Simulation summary

We ran TASK on a regular Zn atom (as a self-trapping site) near the interface of amorphous Al2O3 on amorphous InGaZn4O7 (0.4 Å into the amorphous InGaZn4O7 from interface 2, at a site bonded to 4 O) (remark: one site in one model; shallow levels aren't counted) and found that its q for E_VBM ≤ EF ≤ E_CBM in a-InGaZn4O7 is 0.00 e.